First-principles data

Calculations on tricarbonyl(trimethylenemethane)ruthenium adsorbed on a full inhibitor layer of 3-hexyne (bound by hexyne → C6H9* + ½ H2; 2.8 per nm²), less one molecule per cell, on bare TiN(100) (1.78 nm² cell) with r2SCAN+rVV10 (remark: its electronic state is in doubt) yield a shortest distance from the molecule's O to the surface's Ti of 2.25 Å, a height of the precursor's Ru above the undisturbed layer's top heavy atom of 0.2 Å and a net Bader charge of the adsorbed molecule of -0.08 e.

With r2SCAN+rVV10, we obtain for tricarbonyl(trimethylenemethane)ruthenium adsorbed on a full inhibitor layer of acetic acid (bound by AcOH → C2H3O2* + H*; 3.2 per nm²) on bare C54-TiSi2(001) (1.57 nm² cell) (remark: the slab has a lower form) a shortest distance from the molecule's O to the surface's Ti of 2.30 Å, a height of the precursor's Ru above the undisturbed layer's top heavy atom of 0.6 Å and a net Bader charge of the adsorbed molecule of -0.06 e.